Computed values

Within HSE, Zn3CaSe3Te in R3m, No. 160 is found to have a calculated minimum direct energy gap of 1.738 eV.

Within r2SCAN+SOC, ThCr2Si2-type Co2SmP2 (+1.6% uniaxial strain along [001], other dimensions held) is found to have a net spin moment of 1.41 μB per atom.